Computed values

- ZrAl3-type Pd<sub>3</sub>In (space group I4/mmm, no. 139), -2% biaxial strain in the (100) plane: OFR2 (remark: doubtful: the average over energy may be far from the value at the Fermi level itself, and can even change the other way) D(E) averaged from about 0.2 eV below to about 0.2 eV above E<sub>F</sub> 0.383 states/eV per atom
- L12 Mn<sub>3</sub>Pt, +1.2% uniaxial strain along [110]: HSE06 min. optical phonon freq. at Γ (imag. as negative) 112.2 cm^-1
- Ru2Pt (space group C2/c): PET-OMat-S (machine-learned potential) average volume per atom 14.4 Å³ per atom
- Cu<sub>2</sub>GeSSe<sub>2</sub> (space group Cmc2<sub>1</sub>, no. 36): vdW-DF-C09 (remark: doubtful: the gap is so narrow that the bands may be crossed or inverted) calculated E<sub>g</sub> (direct) 0.080 eV